1. rhombohedral Li2Mg2GeSe (space group R-3m), temperature: 300: Boltzmann equation in PET-MAD, on a structure that the potential relaxed and DFT didn't ratio of coherences' conductivity κ_C to total lattice thermal conductivity at 300 K (Boltzmann equation, machine-learned force field) 4.64 %, MLIP-BTE ratio of four-phonon to total scattering for heat-conducting modes at T = 300 K 6.1 %, mean free path above which phonons carry half of the heat at 300 K (Boltzmann transport, machine-learned potential) 24.2 nm, a-axis lattice thermal conductivity at 300 K (BTE, machine-learned potential) 4.69 W/(m K), lattice thermal conductivity along the b axis at 300 K from the Boltzmann transport equation with a machine-learning potential 4.69 W/(m K), lattice contribution to the c-axis thermal conductivity at 300 K from Boltzmann transport theory with a machine learning potential (MLP) 4.33 W/(m K)